Calculated properties

DFT (PBEsol) predicts that a substitutional nickel impurity at the copper site (next to 6 Co and 6 Cu) in Ag3 Co2 Cu3 [#166] (8.33% Ni doping) (remark: doubtful: differences from other cells or methods may come from unequal k-meshes, smearings or other settings) has a total spin magnetic moment of the cell of 13.87 Bohr magnetons.
PBEsol+U predicts that a substitutional antimony impurity at the copper site (site 1 of 2) in Cu1 F6 Pt1 [#2] (1-in-6 replacement) has a total spin magnetic moment of the cell of 4 Bohr magnetons and a largest atomic spin magnetic moment of 0.706 Bohr magnetons.
DFT (r2SCAN) predicts that a substitutional boron impurity at the oxygen site (site 1 of 2) in minium (Pb3O4) (1-in-16 replacement) has a total spin magnetic moment of the cell of 1 Bohr magnetons.
DFT (r2SCAN) predicts that a substitutional mercury impurity at the lithium site in Li1 N2 V1 [#122] (1-in-8 replacement) (remark: doubtful: the moment doesn't fit the electron count, so bands are partly filled on this k-mesh) has a total spin magnetic moment of the cell of 0.778 Bohr magnetons and a largest atomic spin magnetic moment of 0.148 Bohr magnetons.
DFT (PBEsol) predicts that a neutral calcium vacancy in a sheet of Ca1 P1 S3 (40 atoms/cell) has a total spin magnetic moment of the cell of 2 Bohr magnetons and a largest atomic spin magnetic moment of 0.180 Bohr magnetons.
r2SCAN+D4 predicts that a substitutional arsenic impurity at the tellurium site in Cd1 Ga2 Se2 Te2 [#5] (1-in-10 replacement) has a total spin magnetic moment of the cell of 1 Bohr magnetons and a largest atomic spin magnetic moment of 0.415 Bohr magnetons.
DFT (r2SCAN) predicts that a substitutional germanium impurity at the antimony site in As5 Ga6 Sb1 [#156] (1-in-4 replacement) (remark: doubtful: the moment doesn't fit the electron count, so bands are partly filled on this k-mesh) has a total spin magnetic moment of the cell of 0.556 Bohr magnetons and a largest atomic spin magnetic moment of 0.065 Bohr magnetons.
DFT (LDA) predicts that a substitutional lead impurity at the scandium site in Ba1 O4 Sc2 [#141] (1-in-8 replacement) (remark: doubtful) has a total spin magnetic moment of the cell of 0.441 Bohr magnetons and a largest atomic spin magnetic moment of 0.088 Bohr magnetons.
DFT (PBEsol) gives Ge1 N1 O7 Si1 U2 [#1] (two solute atoms near each other) a total spin magnetic moment of the cell of 6 Bohr magnetons, a largest atomic spin magnetic moment of 1.412 Bohr magnetons and a pair interaction energy E_int (negative values indicate attraction) of 0.370 eV.
MGGAC predicts that a substitutional rhodium impurity at the germanium site in α-cristobalite GeO2 [#92] (1-in-8 replacement) has a total spin magnetic moment of the cell of 1.003 Bohr magnetons and a largest atomic spin magnetic moment of 0.645 Bohr magnetons.
HLE16 predicts that a substitutional arsenic impurity at the selenium site in Cs1 Na2 Sb1 Se4 [#121] (1-in-16 replacement) has a total spin magnetic moment of the cell of 0.998 Bohr magnetons and a largest atomic spin magnetic moment of 0.493 Bohr magnetons.
r2SCAN+rVV10 predicts that a substitutional cobalt impurity at the silicon site in orthorhombic BeSiN2 (1-in-8 replacement) (remark: doubtful: the cell isn't fully relaxed) has a total spin magnetic moment of the cell of 5 Bohr magnetons and a largest atomic spin magnetic moment of 2.934 Bohr magnetons.
hybrid DFT (HSE06) predicts that a substitutional indium impurity at the silicon site in Cu2 S4 Si1 Sr1 [#121] (1-in-4 replacement) (remark: doubtful) has a total spin magnetic moment of the cell of 0.250 Bohr magnetons and a largest atomic spin magnetic moment of 0.015 Bohr magnetons.
TM gives a neutral strontium vacancy (site 1 of 2) in Bi1 O3 Sr1 [#146] (30 atoms/cell) (remark: doubtful) a total spin magnetic moment of the cell of 0.250 Bohr magnetons and a largest atomic spin magnetic moment of 0.041 Bohr magnetons.
DFT (PBEsol) predicts that a neutral Cr interstitial in CuCrS2 [R3m] (28-atom cell) (remark: doubtful: the moment doesn't fit the electron count, so bands are partly filled on this k-mesh) has a total spin magnetic moment of the cell of 23.22 Bohr magnetons and a largest atomic spin magnetic moment of 2.975 Bohr magnetons.
DFT (r2SCAN) gives neutral hydrogen in an interstitial position in C1 Rb1 [#62] (32 atoms/cell) a total spin magnetic moment of the cell of 1 Bohr magnetons and a largest atomic spin magnetic moment of 0.163 Bohr magnetons.